Crystal & Symmetry & Case & Theory & Remark & Conduction band minimum below the vacuum level [eV] \\
\hline
Cd4ZnSTe4 & R3m & (11-20) surface, 6.6 Å film & HSE06 & - & 3.54 \\
Ca2MgAsSb & Cmc21 & (100) surface, 6.6 Å film & HSE12s+SOC & - & 3.37 \\
ordered WS1.4Se0.6 & - & freestanding sheet & TASK & doubtful & 3.37 \\
Ba2TiS3Se(010) surface & Immm & d_slab = 12.2 Å & PBEsol & - & 4.27 \\